Computed values

We ran PBE on NiCd₂ZnSe₄ [Pm, monoclinic] and found that its ⟨dNN⟩ (Ni site, 4-fold coordination) is 2.419 Å.
We ran PBE on a two-dimensional structure of VWS₂Se₂ and found that its work function φ is 5.49 eV.
We ran PBE on zirconium orthosilicate [P2, monoclinic] (remark: doubtful: it includes the strain energy of another functional's geometry) and found that its E_f is -3.01 eV/atom. Experiment gives ZrSiO4 (zircon, I41/amd) a formation enthalpy of -2033.4 kJ/mol.
When CdHgZn₂Se₄ [P3m1, trigonal] is calculated with PBE (remark: doubtful: the gap is so narrow that the bands may be inverted), the direction-averaged hole mass mh (harmonic mean) is 0.093 m_0.
We ran WC on ReFe₂Si [Fm-3m, cubic] (same cell size and shape as MnFe₂Si) and found that its density of states within about 0.2 eV of the Fermi energy is 0.724 states/eV per atom, its mean Fermi speed is 3.013 10⁵ m/s, its spin polarization P close to the Fermi level is 60.53 % and its maximum local spin moment is 1.128 μB.
We ran PBEsol on ScMn₆Sn₃Si₃ [P-6m2, hexagonal] and found that its magnetization M is 0.89 Bohr magnetons per atom.
When Zn₂SeTe [P3m1, trigonal] ((11-20) in-plane biaxial strain of -0.75%) is calculated with LDA (remark: without LO-TO splitting), the highest phonon wavenumber at q = 0 (without LO–TO splitting) is 228 cm-1.
When GaSb2BBi4 [P3m1] is calculated with PET-OMat-S (machine-learned potential), the cell volume per atom is 35.2 Å3/atom.
When HfTa₂Nb₂N₅ [I4mm, tetragonal] ((001) in-plane biaxial strain of +0.75%) is calculated with PBE, the theoretical E_gap is 0.00 eV.
When Mg2SnTiO6 [Pmm2] is calculated with HSEsol, the theoretical direct band gap is 3.804 eV.
When Al₂SeS [P-6m2, hexagonal] is calculated with PBE+D3(BJ), the elastic modulus C13 is 9.61 GPa, the elastic modulus C33 is 37.45 GPa, the elastic modulus C44 is 8.65 GPa and the Poisson's ratio (Voigt–Reuss–Hill average) is 0.251.
We ran LDA on AgAuNi4Sn4 [Pm] and found that its cell volume per atom is 16.1 Å3/atom.